DFT results

Formula	Space group	Functional	Formation energy [eV per atom]
Mo3Cs2Te4	#221	DFT-r2SCAN	-0.60
NiSr2O3	#71	r2SCAN+rVV10	-2.46
CaHg2Cd2O5HCl	#186	HSE06+D3	-1.23
Ir4Ho3Sr2Ge4Si6	#127	DFT-r2SCAN	-0.80
CdNa2	#194	r2SCAN+rVV10	0.04
Na2ScHf2As3S2	I4/mmm	DFT-r2SCAN	-1.35
Al4Cu4TeS7	#6	SCAN	-0.85
Al4GaCoZr	#123	DFT-r2SCAN	-0.50